Simulation summary

Formula; Space group; Functional; Result
Na₂Au₂ThTe₄ (sodium gold thorium telluride); C2/m, #12; r²SCAN+rVV10; "principal EFG component Vzz at the Au site 17.8 ×10²¹ V/m²; EFG asymmetry parameter η at the Au site 0.21"
TlOsH2Br8; C2/m; r²SCAN+rVV10; "principal EFG component Vzz at the Os site 3.63 ×10²¹ V/m²; EFG asymmetry parameter η at the Os site 0.04; Os quadrupolar coupling magnitude 75.5 MHz; Os NQR frequency ν_NQR (highest line) 37.8 MHz"
La₂PdPtAl₂ intermetallic; Pmc2₁, #26; r2SCAN; "principal EFG component Vzz at the Pt site 39.1 ×10²¹ V/m²; EFG asymmetry parameter η at the Pt site 0.12"
PtAuInTe3; Cmcm; r²SCAN+rVV10; "principal EFG component Vzz at the Pt site 9.69 ×10²¹ V/m²; EFG asymmetry parameter η at the Pt site 0.88; principal EFG component Vzz at the Au site -14.8 ×10²¹ V/m²; EFG asymmetry parameter η at the Au site 0.12; Au quadrupolar coupling magnitude 196 MHz; Au NQR frequency ν_NQR (highest line) 98.4 MHz"
MgAu₂Sb (magnesium gold antimonide); P4/mmm, #123; r2SCAN; "principal EFG component Vzz at the Au site -21.8 ×10²¹ V/m²; EFG asymmetry parameter η at the Au site 0.02"
CsPaPt₂Sb₂ (cesium protactinium platinum antimonide); P3̄m1, #164; r²SCAN+rVV10; "principal EFG component Vzz at the Pt site 47.2 ×10²¹ V/m²; EFG asymmetry parameter η at the Pt site 0.00"
HoPt₂ intermetallic; Fd3̄m, #227; r2SCAN; "principal EFG component Vzz at the Pt site -24.8 ×10²¹ V/m²; EFG asymmetry parameter η at the Pt site 0.00"
BaPtAuSb₂ (barium platinum gold antimonide); P2₁/m, #11; r²SCAN+rVV10; "principal EFG component Vzz at the Au site -7.11 ×10²¹ V/m²; EFG asymmetry parameter η at the Au site 0.04; Au quadrupolar coupling magnitude 94.1 MHz; Au NQR frequency ν_NQR (highest line) 47.1 MHz"
Mn₆Co₅Pt intermetallic; Immm, #71; r2SCAN; "principal EFG component Vzz at the Pt site 2.41 ×10²¹ V/m²; EFG asymmetry parameter η at the Pt site 0.37"
Ca3Hg; Pnma; r2SCAN; "principal EFG component Vzz at the Hg site 6.07 ×10²¹ V/m²; EFG asymmetry parameter η at the Hg site 0.26; Hg quadrupolar coupling magnitude 56.8 MHz; Hg NQR frequency ν_NQR (highest line) 28.7 MHz"
Fe2AuO; Ima2; r2SCAN; "principal EFG component Vzz at the Au site 8.31 ×10²¹ V/m²; EFG asymmetry parameter η at the Au site 0.80; Au quadrupolar coupling magnitude 110 MHz; Au NQR frequency ν_NQR (highest line) 60.5 MHz"
ScNiIr2; P4/mmm; r2SCAN; "principal EFG component Vzz at the Ir site 10.1 ×10²¹ V/m²; EFG asymmetry parameter η at the Ir site 0.92; Ir quadrupolar coupling magnitude 200 MHz; Ir NQR frequency ν_NQR (highest line) 113 MHz"